First-principles data

| Formula | Theory | Remark | Reaction enthalpy at 298 K [kJ/mol] |
|---|---|---|---|
| gas-phase abstraction Ti(N(CH3)2)2Cl2 + CH3 → Ti(N(CH3)2)2Cl + CH3Cl | PBE0-D3(BJ)//ωB97X-D3(BJ) | the same calculation in ωB97M-V missed its lab check on transition metals' reaction enthalpies | 80.5 |
| gas-phase insertion Ti(CH3)2Cp2 + SiH2 → Ti(SiH2CH3)(CH3)Cp2 | r2SCAN-D4//ωB97X-D3(BJ) | the same calculation in ωB97M-V missed its lab check on transition metals' reaction enthalpies | -293.9 |
| protolytic elimination of HF from SiF4 + CH3SH to form SiF3SCH3 in the gas phase | r2SCAN-D4//ωB97X-D3(BJ) | - | 89.9 |
| ligand-exchange pathway from Nb(CH3)F4 + Al(CH3)3 to Nb(CH3)2F3 + Al(CH3)2F in the gas phase | PBE0-D3(BJ)//ωB97X-D3(BJ) | not checked against measurements | -31.0 |